Calculated properties

At the EAM (force field) level, TaW3Ag in Cm, no. 8 (under uniaxial strain of +1% in the [001] direction) shows an E_strain of 1.561 meV per atom and a uniaxial stress (+ tensile, − compressive) of 2.917 GPa.
According to DFT (PBE), MgHg2SeTe2 in P3m1, no. 156 ([0001]–[11-20] shear strain: +0.75%) has an E_strain of 0.067 meV per atom and a shear stress of 0.086 GPa.
At the CHGNet 0.3.0 (machine-learned potential) level, La-438 (La4Ni3O8) in I4/mmm, no. 139 (ε_biax = -1% in the (001) plane) shows an E_strain of 2.134 meV per atom and an average in-plane stress (tensile positive) of -2.695 GPa.
At the DFT (PBEsol) level, CrVBi2 in P-3m1 (+1.6% biaxial strain in the (0001) plane) shows a cell volume per atom of 22.0 Å³/atom.
According to DFT (PBEsol), W2Si3Ge in Amm2, no. 38 has an electronic density of states near the Fermi level (within about 0.2 eV) of 0.116 states/eV per atom.
According to DFT (PBE), ZnHfO3 in R3c, no. 161 has a cell volume per atom of 11.9 Å³/atom.
According to MACE-MPA-0 (machine-learned potential), InAl3SbAs3 in R3m has a B_0 of 61 GPa.
At the PBEsol0 level, Sr3ZrHf2O9 in P4/mmm, no. 123 shows a calculated lowest direct bandgap of 6.096 eV.
According to AM05, bcc molybdenum has an electronic density of states near the Fermi level (within about 0.2 eV) of 0.606 states/eV per atom, an average electron speed at the Fermi level of 8.111 10⁵ m/s, a shear modulus (VRH average) of 130.6 GPa, a Hill-averaged Young's modulus of 340.4 GPa, an elastic stiffness constant C11 of 507.9 GPa and an elastic stiffness constant C12 of 177.6 GPa. When it is measured, the shear modulus is 117 GPa (297 K), the Young's modulus is 331 GPa (wire), the C11 is 460 GPa (single crystal, 293 K, ultrasonic) and the C12 is 179 GPa (single crystal).
According to PET-OMAD-S (machine-learned potential), LiTiAg2 in Fm-3m, no. 225 has a B_0 of 87 GPa.
At the SevenNet-0 (machine-learned potential) level, InGaNAs in P3m1, no. 156 shows an elastic stiffness constant C44 of 20.36 GPa.
At the DFT (PBE) level, KRuMnAs2 in I-4m2 (remark: doubtful: it includes the strain energy of another functional's geometry) shows an E_form of -0.37 eV per atom.